r2SCAN meta-GGA run on a-InZnO (In:Zn = 1:2), In atom (bonded to 5 O; 3.61 Å from the defect) at an O vacancy (charge +2; the missing O was bonded to 2 In and 2 Zn; nearest metals Zn at 2.2 Å, In at 2.5 Å, In at 2.6 Å, Zn at 2.7 Å and Zn at 3.1 Å) (remark: not checked against measurements; a learned potential made the glass; without the cell's charged background, about 0.2 eV higher per unit of positive charge; with the core hole its sign may differ) finished: initial-state chemical shift of the In 1s binding energy from its mean in the defect-free film = 0.07 eV, initial-state chemical shift of the In 1s XPS binding energy from the same atom's defect-free value = 0.09 eV
r2SCAN meta-GGA run on amorphous In-Ga-Zn oxide (In:Ga:Zn = 1:2:1), In atom (bonded to 5 O; 3.96 Å from the defect) at interstitial H (charge +1; as a hydroxyl; nearest metals Ga at 2.5 Å, Ga at 2.5 Å, Zn at 2.9 Å, In at 3.0 Å and In at 4.0 Å) (remark: not checked against measurements; a learned potential made the glass; includes a lasting rearrangement of the glass; without the cell's charged background, about 0.2 eV higher per unit of positive charge; with the core hole its sign may differ) finished: initial-state chemical shift of the In 1s binding energy from its mean in the defect-free film = 0.24 eV, initial-state chemical shift of the In 1s XPS binding energy from the same atom's defect-free value = -0.01 eV
r2SCAN meta-GGA run on a-InZnO (In:Zn = 1:3), In atom (bonded to 5 O and 1 H; to 5 O without the defect; 1.95 Å from the defect) at interstitial H (charge -1; as H on metal; nearest metals Zn at 1.6 Å, In at 1.9 Å, Zn at 2.4 Å, Zn at 3.1 Å and Zn at 3.4 Å) (remark: not checked against measurements; a learned potential made the glass; usually not the lowest form at this charge; without the cell's charged background, about 0.2 eV higher per unit of positive charge; with the core hole its sign may differ) finished: initial-state chemical shift of the In 1s binding energy from its mean in the defect-free film = -0.19 eV, initial-state chemical shift of the In 1s XPS binding energy from the same atom's defect-free value = 0.15 eV
r2SCAN meta-GGA run on a-InGaO (In:Ga = 3:1), In atom (bonded to 6 O; 2.55 Å from the defect) at interstitial H (charge -1; as a hydroxyl; nearest metals In at 2.5 Å, In at 2.5 Å, In at 2.8 Å, In at 3.0 Å and In at 3.3 Å) (remark: not checked against measurements; a learned potential made the glass; it may ionize in a larger cell; metals trap two of the electrons, and in HSE06 such forms are almost never as stable as charge +1; includes a lasting rearrangement of the glass; without the cell's charged background, about 0.2 eV higher per unit of positive charge; with the core hole its sign may differ) finished: initial-state chemical shift of the In 1s binding energy from its mean in the defect-free film = 0.11 eV, initial-state chemical shift of the In 1s XPS binding energy from the same atom's defect-free value = -0.12 eV
r2SCAN meta-GGA run on a-InGaO (In:Ga = 1:1), In atom (neighbours O at 2.10, 2.12, 2.13, 2.13 and 2.20 Å; nearest metal Ga at 2.95 Å; 2.36 Å from the defect) at an O vacancy (charge +2; the missing O was bonded to 1 In and 2 Ga; nearest metals Ga at 1.9 Å, Ga at 2.1 Å, In at 2.4 Å, In at 3.4 Å and In at 3.6 Å) (remark: not checked against measurements; a learned potential made the glass; without the cell's charged background, about 0.2 eV higher per unit of positive charge; with the core hole its sign may differ) finished: initial-state chemical shift of the In 1s binding energy from its mean in the defect-free film = 0.65 eV, initial-state chemical shift of the In 1s XPS binding energy from the same atom's defect-free value = 0.91 eV
r2SCAN meta-GGA run on amorphous In-Zn oxide (In:Zn = 5:1), In atom (bonded to 5 O; 3.99 Å from the defect) at interstitial H (charge -1; as H on metal; nearest metals In at 1.9 Å, In at 2.0 Å, In at 2.9 Å, Zn at 3.1 Å and Zn at 3.4 Å) (remark: not checked against measurements; a learned potential made the glass; usually not the lowest form at this charge; without the cell's charged background, about 0.2 eV higher per unit of positive charge; with the core hole its sign may differ) finished: initial-state chemical shift of the In 1s binding energy from its mean in the defect-free film = 0.30 eV, initial-state chemical shift of the In 1s XPS binding energy from the same atom's defect-free value = 0.07 eV
r2SCAN meta-GGA run on a-In–Ga–Zn–O with cation ratio In:Ga:Zn = 5:1:3, In atom (bonded to 5 O; 3.83 Å from the defect) at interstitial H (charge -1; as a hydroxyl; nearest metals Zn at 2.6 Å, In at 2.6 Å, Ga at 2.6 Å, Zn at 2.6 Å and Ga at 2.7 Å) (remark: not checked against measurements; a learned potential made the glass; it may ionize in a larger cell; metals trap two of the electrons, and in HSE06 such forms are almost never as stable as charge +1; includes a lasting rearrangement of the glass; without the cell's charged background, about 0.2 eV higher per unit of positive charge; with the core hole its sign may differ) finished: initial-state chemical shift of the In 1s binding energy from its mean in the defect-free film = -0.06 eV, initial-state chemical shift of the In 1s XPS binding energy from the same atom's defect-free value = -0.01 eV
r2SCAN meta-GGA run on amorphous In-Ga-Zn oxide (In:Ga:Zn = 2:1:3), In atom (with a share of the trapped electrons; neighbours O at 2.16, 2.17 and 2.19 Å; nearest metal Zn at 2.62 Å; 4.66 Å from the defect) at interstitial H (charge -1; as a hydroxyl; nearest metals Zn at 2.1 Å, Zn at 2.3 Å, Zn at 2.4 Å, In at 2.5 Å and In at 2.7 Å) (remark: not checked against measurements; a learned potential made the glass; the structure isn't a minimum in HSE06; metals trap two of the electrons, and in HSE06 such forms are almost never as stable as charge +1; includes a lasting rearrangement of the glass; without the cell's charged background, about 0.2 eV higher per unit of positive charge; with the core hole its sign may differ) finished: initial-state chemical shift of the In 1s binding energy from its mean in the defect-free film = 0.42 eV, initial-state chemical shift of the In 1s XPS binding energy from the same atom's defect-free value = 0.43 eV
r2SCAN meta-GGA run on amorphous In-Ga-Zn oxide (In:Ga:Zn = 3:2:1), In atom (neighbours O at 1.98, 2.09, 2.12, 2.20 and 2.29 Å; nearest metal Ga at 2.93 Å; 2.26 Å from the defect) at an O vacancy (charge +2; the missing O was bonded to 1 In, 2 Ga and 1 Zn; nearest metals In at 2.3 Å, Zn at 2.4 Å, Ga at 2.6 Å, Ga at 2.7 Å and Ga at 3.1 Å) (remark: not checked against measurements; a learned potential made the glass; without the cell's charged background, about 0.2 eV higher per unit of positive charge; with the core hole its sign may differ) finished: initial-state chemical shift of the In 1s binding energy from its mean in the defect-free film = 0.24 eV, initial-state chemical shift of the In 1s XPS binding energy from the same atom's defect-free value = 0.32 eV
r2SCAN meta-GGA run on a-InZnO (In:Zn = 2:1), In atom (neighbours O at 2.03, 2.07, 2.15, 2.21 and 2.33 Å; nearest metal In at 3.10 Å; 2.47 Å from the defect) at an O vacancy (charge +2; the missing O was bonded to 3 In; nearest metals In at 1.9 Å, In at 2.2 Å, In at 2.5 Å, In at 3.0 Å and In at 3.2 Å) (remark: not checked against measurements; a learned potential made the glass; without the cell's charged background, about 0.2 eV higher per unit of positive charge; with the core hole its sign may differ) finished: initial-state chemical shift of the In 1s binding energy from its mean in the defect-free film = 0.25 eV, initial-state chemical shift of the In 1s XPS binding energy from the same atom's defect-free value = 0.38 eV
r2SCAN meta-GGA run on a-InGaO (In:Ga = 2:1), In atom (bonded to 6 O; 2.78 Å from the defect) at interstitial H (charge +1; as a hydroxyl; nearest metals Ga at 2.4 Å, Ga at 2.4 Å, Ga at 2.4 Å, In at 2.8 Å and In at 2.9 Å) (remark: not checked against measurements; a learned potential made the glass; without the cell's charged background, about 0.2 eV higher per unit of positive charge; with the core hole its sign may differ) finished: initial-state chemical shift of the In 1s binding energy from its mean in the defect-free film = 0.34 eV, initial-state chemical shift of the In 1s XPS binding energy from the same atom's defect-free value = 0.28 eV
r2SCAN meta-GGA run on a-In–Ga–Zn–O with cation ratio In:Ga:Zn = 4:1:1, In atom (bonded to 6 O; 3.75 Å from the defect) at an O vacancy (charge 0; the missing O was bonded to 3 In and 2 Zn; nearest metals In at 1.5 Å, In at 2.3 Å, In at 2.4 Å, Zn at 2.4 Å and Zn at 2.5 Å) (remark: not checked against measurements; a learned potential made the glass; with the core hole its sign may differ) finished: initial-state chemical shift of the In 1s binding energy from its mean in the defect-free film = -0.23 eV, initial-state chemical shift of the In 1s XPS binding energy from the same atom's defect-free value = -0.06 eV
r2SCAN meta-GGA run on amorphous In-Zn oxide (In:Zn = 1:5), In atom (bonded to 6 O; 3.64 Å from the defect) at an O vacancy holding one H (charge -1; as H on metal; the missing O was bonded to 4 Zn; nearest metals Zn at 1.9 Å, Zn at 1.9 Å, Zn at 2.0 Å, Zn at 2.5 Å and In at 3.0 Å) (remark: not checked against measurements; a learned potential made the glass; it may ionize in a larger cell; metals trap two of the electrons, and in HSE06 such forms are almost never as stable as charge +1; without the cell's charged background, about 0.2 eV higher per unit of positive charge; with the core hole its sign may differ) finished: initial-state chemical shift of the In 1s binding energy from its mean in the defect-free film = -0.51 eV, initial-state chemical shift of the In 1s XPS binding energy from the same atom's defect-free value = -0.23 eV
r2SCAN meta-GGA run on low-density a-InGaZnO₄ (ρ = 4.75 g/cm³), In atom (bonded to 5 O; 3.76 Å from the defect) at two interstitial H from a split H2 (charge 0; as one H on metal and a hydroxyl; the metals nearest to either H are Zn at 1.9 Å, In at 1.9 Å, Ga at 2.4 Å, In at 2.5 Å and Zn at 3.2 Å) (remark: not checked against measurements; a learned potential made the glass; with the core hole its sign may differ) finished: initial-state chemical shift of the In 1s binding energy from its mean in the defect-free film = 0.09 eV, initial-state chemical shift of the In 1s XPS binding energy from the same atom's defect-free value = 0.36 eV
r2SCAN meta-GGA run on amorphous In-Ga-Zn oxide (In:Ga:Zn = 5:1:6), In atom (bonded to 4 O and 1 H; to 5 O without the defect; 1.88 Å from the defect) at an O vacancy holding one H (charge -1; as H on metal; the missing O was bonded to 2 In and 1 Ga; nearest metals Ga at 1.6 Å, In at 1.7 Å, In at 2.4 Å, Zn at 3.3 Å and Zn at 3.7 Å) (remark: not checked against measurements; a learned potential made the glass; it may ionize in a larger cell; metals trap two of the electrons, and in HSE06 such forms are almost never as stable as charge +1; without the cell's charged background, about 0.2 eV higher per unit of positive charge; with the core hole its sign may differ) finished: initial-state chemical shift of the In 1s binding energy from its mean in the defect-free film = 0.15 eV, initial-state chemical shift of the In 1s XPS binding energy from the same atom's defect-free value = 0.11 eV
r2SCAN meta-GGA run on amorphous In-Ga-Zn oxide (In:Ga:Zn = 10:1:1), In atom (bonded to 5 O; 3.81 Å from the defect) at an O vacancy holding one H (charge -1; as H on metal; the missing O was bonded to 2 In and 1 Ga; nearest metals In at 1.6 Å, In at 2.1 Å, Ga at 2.4 Å, Zn at 3.6 Å and In at 3.9 Å) (remark: not checked against measurements; a learned potential made the glass; it may ionize in a larger cell; metals trap two of the electrons, and in HSE06 such forms are almost never as stable as charge +1; without the cell's charged background, about 0.2 eV higher per unit of positive charge; with the core hole its sign may differ) finished: initial-state chemical shift of the In 1s binding energy from its mean in the defect-free film = 0.08 eV, initial-state chemical shift of the In 1s XPS binding energy from the same atom's defect-free value = 0.08 eV
r2SCAN meta-GGA run on amorphous In2O3, In atom (with a share of the trapped electrons; neighbours O at 2.07, 2.12, 2.17 and 2.50 Å; nearest metal In at 2.89 Å; 1.9 Å from the defect) at an O vacancy with one H 3.3 Å away (charge -1; as H on metal; the missing O was bonded to 3 In; the metals nearest to the vacant site are In at 1.4 Å, In at 1.9 Å, In at 2.3 Å, In at 3.1 Å and In at 3.8 Å) (remark: not checked against measurements; a learned potential made the glass; metals trap two of the electrons, and in HSE06 such forms are almost never as stable as charge +1; without the cell's charged background, about 0.2 eV higher per unit of positive charge; with the core hole its sign may differ) finished: initial-state chemical shift of the In 1s binding energy from its mean in the defect-free film = 0.17 eV, initial-state chemical shift of the In 1s XPS binding energy from the same atom's defect-free value = 0.40 eV
r2SCAN meta-GGA run on a-In–Ga–Zn–O with cation ratio In:Ga:Zn = 3:1:1, In atom (bonded to 5 O; 3.31 Å from the defect) at an O vacancy holding one H (charge +1; as H on metal; the missing O was bonded to 2 In, 1 Ga and 1 Zn; nearest metals Ga at 1.8 Å, Zn at 2.3 Å, In at 2.6 Å, In at 2.9 Å and In at 3.1 Å) (remark: not checked against measurements; a learned potential made the glass; without the cell's charged background, about 0.2 eV higher per unit of positive charge; with the core hole its sign may differ) finished: initial-state chemical shift of the In 1s binding energy from its mean in the defect-free film = 0.12 eV, initial-state chemical shift of the In 1s XPS binding energy from the same atom's defect-free value = 0.18 eV
r2SCAN meta-GGA run on a-InGaO (In:Ga = 1:5), In atom (bonded to 6 O; 2.78 Å from the defect) at interstitial H (charge +1; as a hydroxyl; nearest metals Ga at 2.4 Å, Ga at 2.6 Å, Ga at 2.7 Å, In at 2.8 Å and In at 2.9 Å) (remark: not checked against measurements; a learned potential made the glass; without the cell's charged background, about 0.2 eV higher per unit of positive charge; with the core hole its sign may differ) finished: initial-state chemical shift of the In 1s binding energy from its mean in the defect-free film = -0.11 eV, initial-state chemical shift of the In 1s XPS binding energy from the same atom's defect-free value = 0.18 eV
r2SCAN meta-GGA run on a-In–Ga–Zn–O with cation ratio In:Ga:Zn = 1:1:4, In atom (bonded to 5 O; 3.03 Å from the defect) at an O vacancy holding one H (charge +1; as H on metal; the missing O was bonded to 1 In and 2 Zn; nearest metals Zn at 1.7 Å, Zn at 1.7 Å, Zn at 2.8 Å, In at 3.0 Å and In at 3.3 Å) (remark: not checked against measurements; a learned potential made the glass; includes a lasting rearrangement of the glass; without the cell's charged background, about 0.2 eV higher per unit of positive charge; with the core hole its sign may differ) finished: initial-state chemical shift of the In 1s binding energy from its mean in the defect-free film = -0.42 eV, initial-state chemical shift of the In 1s XPS binding energy from the same atom's defect-free value = -0.61 eV
r2SCAN meta-GGA run on a-In–Ga–Zn–O with cation ratio In:Ga:Zn = 2:1:1, In atom (bonded to 5 O; 3.38 Å from the defect) at two interstitial H from a split H2 (charge 0; as one H on metal and a hydroxyl; the metals nearest to either H are In at 1.7 Å, Zn at 2.5 Å, Ga at 2.6 Å, In at 2.6 Å and Ga at 3.0 Å) (remark: not checked against measurements; a learned potential made the glass; the structure isn't a minimum in HSE06; with the core hole its sign may differ) finished: initial-state chemical shift of the In 1s binding energy from its mean in the defect-free film = 0.49 eV, initial-state chemical shift of the In 1s XPS binding energy from the same atom's defect-free value = 0.68 eV